DFT results

DD-PBE0 on HSE06 geometries run on aluminum nitride AlN, N–N defect pair (N_i–N_i), charge -1, spin 1/2, about C1 symmetry, nucleus: Al with 4 N at 1.80 to 1.86 Å, 2.58 Å from the atom with the most spin (remark: the isotropic part lacks core polarization) finished: isotropic component of the aluminum-27 hyperfine interaction = 27.7 MHz, ²⁷Al dipolar hyperfine coupling b (A_∥ = a_iso + 2b) = 2.87 MHz